Calculated properties

Interstitial Si at the Si core of the 90° Shockley partial in SiC (space group F$\bar{4}$3m) (Burgers vector 1/6⟨112⟩, line along ⟨110⟩, glide plane (111), core structure: glide set, with the double-period reconstruction, one defect per 12.3 Å of line) was studied in r²SCAN (remark: this method missed its lab check in Si; the core shifts or is rebuilt, so it depends on the defects' spacing; an electronic state is unsure), where its dislocation binding energy for a Fermi level 0.52 eV above the valence band maximum, positive if attractive equals 3.05 eV and its dislocation binding energy for a Fermi level 1.72 eV above the valence band maximum, positive if attractive equals 4.18 eV.